Formula; System; Method; Remark; Result
Nb_6 cluster on monolayer WS2; lowest form found, unreacted with the surface; HSE06+D3(BJ)//r2SCAN+rVV10; the same calculation in r2SCAN+rVV10 missed its lab check; "binding energy per atom relative to free atoms (positive = bound) 4.52 eV; E_frag (4 + 2 atoms, fragments adsorbed) 3.93 eV"
6-atom Pt cluster on the β-Si3N4(10-10) surface with NH2 and NH groups at 4.5 and 4.5 per nm², respectively; lowest form found, unreacted with the surface; rev-vdW-DF2; "the same calculation in r2SCAN+rVV10 missed its lab check; a lower flat form between the capping groups may have been missed; rests on an intact structure that is metastable against reacting with the surface; the program warned about an electronic state; the flat form isn't level"; binding energy per atom relative to free atoms (positive = bound) 4.30 eV
cluster of 4 Pd atoms on freestanding single-layer MoS2 with one S vacancy per 16 top-layer S sites; lowest form found, unreacted with the surface; HSE06+D3(BJ)//r2SCAN+rVV10; "the same calculation in r2SCAN+rVV10 missed its lab check; the flat form isn't level"; binding energy per atom relative to free atoms (positive = bound) 2.98 eV
Bi_4 cluster adsorbed on Al(111); lowest form found, unreacted with the surface; r2SCAN+rVV10 in VASP; this method missed its lab check; binding energy per atom relative to free atoms (positive = bound) 2.72 eV